1. HfS₅TeZr₂ in P1: HSE06+D3 average volume per atom 25.0 Å³ per atom
2. perovskite O₃RbU, substitutional cesium on the rubidium site, 1 in 7: HSE calculated energy of the lowest unoccupied state relative to the highest occupied state 3.398 eV, total spin magnetic moment of the cell 7 μB, maximum local spin moment 0.882 μB
3. BaO₈P₂Si in C2/m, substitutional germanium on the silicon site, 1 in 4: r²SCAN a-axis lattice constant 7.925 angstrom, unit cell dimension b 5.003 angstrom, c lattice constant 7.679 angstrom, average distance from the dopant site to its 6 nearest neighbors 1.860 angstrom, change in average atomic volume 1.113 %
4. CdMg₂S₃SeZn in Amm2: WC alloy formation enthalpy from the Amm2 parent compounds Mg₂Cd₂S₃Se and Mg₂Zn₂S₃Se 19.24 meV/atom